With DFT-r2SCAN, we obtain for CaPtB2O6 [No. 148] (calculated at 600 K) a 50% thermal conductivity accumulation frequency at 100 nm grain size of 97 1/cm and a 90% thermal conductivity accumulation frequency at 100 nm grain size of 210 1/cm.
Calculations on Ba2Ca2SbAsO [I4mm] with r2SCAN+rVV10 and r2SCAN yield an elastic tensor component C11 of 95.4 GPa, an elastic tensor component C12 of 34.5 GPa, an elastic tensor component C13 of 22.7 GPa, an elastic tensor component C33 of 82.6 GPa, an elastic tensor component C44 of 22.8 GPa and an elastic tensor component C66 of 54.9 GPa.
Calculations on InHfSbO6 [P-31c] with DFT-r2SCAN yield a root-mean-square displacement of oxygen along the c axis at 298 K of 0.078 Å and a square root of the mean-square displacement (MSD) of O along an axis normal to c at 298 K of 0.073 Å.
Calculations on Ca5Si2N6 [C2/m] with DFT-r2SCAN (remark: without LO-TO splitting) yield a highest phonon wavenumber at q = 0 (without LO–TO splitting) of 846 1/cm.
Calculations on electrons in Sr3ZnPtO6 [R-3c] with r2SCAN+SOC (remark: The electrons are so heavy that they may hop rather than move in bands, which the calculation assumes) yield a Seebeck coefficient α for a doping density of 1e+18/cm³ at 300 K of -819 uV/K, a Seebeck coefficient α for a doping density of 1e+19/cm³ at 300 K of -621 uV/K, a Seebeck coefficient α for a doping density of 1e+20/cm³ at 300 K of -423 uV/K and a Seebeck coefficient α for a doping density of 1e+21/cm³ at 300 K of -228 uV/K.
Calculations on ordered Hg0.5Zn0.5Te [No. 8] with r2SCAN+SOC (remark: The undoped crystal's own electrons and holes change the coefficient by 10 μV/K or more up to 10¹⁸ per cm³ at 600 K and up to 10¹⁹ at 900 K, and the second set's often at heavier doping and lower temperature too. Those values, of which some even have their sign reversed, hang on the gap, and on giving electrons and holes the same relaxation time. r2SCAN usually makes a gap too narrow. HSE06 gives these bands a gap of 0.72 eV) yield a Seebeck coefficient at zero doping and T = 300 K of -419 uV/K, a Seebeck coefficient at zero doping and T = 600 K of -218 uV/K and a Seebeck coefficient at zero doping and T = 900 K of -148 uV/K.
With r2SCAN+rVV10, we obtain for ordered Sr0.2Ca0.8Se [No. 12] an rms vibrational amplitude of Se in the a direction at 298 K of 0.090 Å, a b-axis RMS displacement of Se at 298 K of 0.090 Å and a root-mean-square displacement of selenium along the c axis at 298 K of 0.090 Å.
Calculations on Ag2PdS [No. 63] with r2SCAN+SOC (remark: The undoped crystal's own electrons and holes change the coefficient by 10 μV/K or more up to 10²¹ per cm³ at 300 K, up to 10²¹ at 600 K and up to 10²¹ at 900 K, and the second set's often at heavier doping and lower temperature too. Those values, of which some even have their sign reversed, hang on the overlap, and on giving electrons and holes the same relaxation time. r2SCAN can close a real gap. HSE06 gives these bands no gap) yield an intrinsic σ/τ at 300 K of 94 ×10¹⁸ per Ω m s, an intrinsic σ/τ at 600 K of 94 ×10¹⁸ per Ω m s and an intrinsic σ/τ at 900 K of 95 ×10¹⁸ per Ω m s.